DFT results

Task: estimate the rev-vdW-DF2 result for the band of the antisymmetric Ti-O stretch of OH bonded to three Ti (2 modes per cell) at the reacting site before the step O-H* + SiMe3(NMe2) → O-SiMe3* + HNMe2 on TiN(111), with a full layer of O in the places of the next N, and H on one O in three (0.9 nm² cell) (remark: not checked against measurements; an idealized termination; less sure, as it couples to atoms that were held).
Answer: infrared intensity (per cell, field normal to the surface) 0.0 km/mol

Q: What does r2SCAN+rVV10 give for an isolated Au adatom at the B-type step (triangular microfacet) on Ti(0001)?
A: The energy at the step's foot relative to the terrace is -0.388 eV.

Task: estimate the r2SCAN result for a rhodium substitutional on titanium in rhombohedral BaTiO₃ [R3m, no. 160] (remark: the spin is unsure).
Answer: local moment on the Rh atom (charge +1, in its PAW sphere) 1.06 μB, local moment on the Rh atom (charge 0, in its PAW sphere) 0.60 μB and local moment on the Rh atom (charge -2, in its PAW sphere) 0.75 μB

Q: What does r2SCAN give for a defect pair of a calcium substitutional on hafnium and an oxygen vacancy defect in baddeleyite-type HfO₂ (q = -2, 3-fold coordinated O site, host O–Hf bond lengths 2.04–2.14 Å) (remark: the vacancy's electrons may be shared out unevenly)?
A: The Bader charge of O (one atom 2.3 Å from the defect's centre) is -1.30 e, the Bader charge of O (one atom 2.4 Å from the defect's centre) is -1.29 e, the Bader charge of O (one atom 2.5 Å from the defect's centre) is -1.35 e, the Bader charge of Hf (one atom 2.6 Å from the defect's centre) is 2.17 e, the Bader charge of O (one atom 2.6 Å from the defect's centre) is -1.34 e and the Bader charge of Hf (one atom 2.8 Å from the defect's centre) is 1.96 e.

Task: estimate the HISS result for N_O defect near the interface between amorphous Al₂O₃ and the amorphous InGaZnO₄ beneath it (d_int = 0.6 Å (in a-InGaZnO₄, from interface #2)) (remark: one site in one model; includes a wider rearrangement of the stack; an unsure charge correction; its depth differs with its charge; the same calculation in HSE06 missed its lab check).
Answer: transition level above valence band of amorphous InGaZnO4 (+5/+1) 2.15 eV

Task: estimate the HSE06 ΔSCF result for an O atom (bonded to 3 Zr at 2.08 to 2.19 Å; 2.8 Å from the defect's centre; 4.0 Å into the amorphous ZrO2 from the interface) at an O vacancy (charge +2; 5.5 Å into the amorphous ZrO2 from the interface) in a stack of amorphous Al₂O₃ capped with amorphous ZrO₂ (remark: atoms' shifts narrowly missed their lab check; one small model of the interface; includes a wider rearrangement of the stack).
Answer: core-level O 1s binding-energy shift (relative to the mean line inside the amorphous ZrO2 without the defect) 0.12 eV

Task: estimate the HSE06 on r2SCAN geometries result for an O atom (bonded to 2 In and 1 Ga; 3.17 Å from the defect) at interstitial H (charge -1; as H on metal; nearest metals In at 1.8 Å, In at 2.1 Å, In at 2.8 Å, In at 2.9 Å and In at 3.5 Å) in a-In-Ga-O (cation ratio In:Ga = 3:1) (remark: such values missed their lab check; a learned potential made the glass; usually not the lowest form at this charge).
Answer: quadrupole coupling C_Q of ¹⁷O 5.21 MHz

Q: What does B2GP-PLYP-D3(BJ)//ωB97X-D3(BJ) give for gaseous Pt(OH)(dmap) (name: (1-dimethylamino-2-propoxo)(hydroxo)platinum)?
A: The electronic energy of the triplet relative to the singlet is 0.53 eV.

Q: What does optB88-vdW//rev-vdW-DF2 give for *CH₃CH₂I → *CH₂CH₂I + *H on CH₂CHCH₂*-precovered Ir(111), 2.9 CH₂CHCH₂* nm⁻² (1.03 nm² of surface per periodic cell) (remark: not checked against measurements; the layer rearranges into a higher form than its reference, and a lower one may exist)?
A: The reaction energy (each species adsorbed separately) is 0.22 eV.

Q: What does LAK on r2SCAN geometries give for a Ga atom (bonded to 4 O at 1.79 to 1.92 Å) in amorphous Ga2O3 (defect-free, quenched sample 7) (remark: such values missed their lab check; a learned potential made the glass)?
A: The quadrupole coupling C_Q of ⁷¹Ga is -19.1 MHz.

Q: What does PW6B95-D3(BJ)//ωB97X-D3(BJ) give for the complex of Sb(N(CH₃)₂)2(HCOO) with HN(CH₃)₂ formed in the gas-phase protolysis of Sb(N(CH₃)₂)3 by HCOOH (spin-zero state) (remark: not checked against measurements)?
A: The enthalpy at 298 K relative to the separated reactants is -81.6 kJ/mol.

Q: What does PBEsol on HSE06 geometries give for a defect pair of a chlorine substitutional on oxygen and an oxygen self-interstitial in monoclinic ZrO₂ [P2₁/c, no. 14] (charge -2, spin 1/2, on the O site with 3 Zr at a mean 2.09 Å, about C1 symmetry, nucleus: Zr with 7 O at 2.05 to 2.21 Å, 3.38 Å from the atom with the most spin)?
A: The net spin on the atom (in its Voronoi cell) is 0.028 electrons.